Computed values

formula & case & functional & remark & +1/0 CTL referenced to the VBM of amorphous In₃GaZn₂O₈ [eV] \\
\hline
N on O's site near the interface of amorphous HfO2 on amorphous In3GaZn2O8 & 2.6 Å into the amorphous In3GaZn2O8 from interface 1, at a site bonded to 3 In + 1 Zn & HISS & one site in one model; a metastable level in HSE06; the glass itself may hold the carrier; includes a wider rearrangement of the stack; the same calculation in HSE06 missed its lab check & 2.38 \\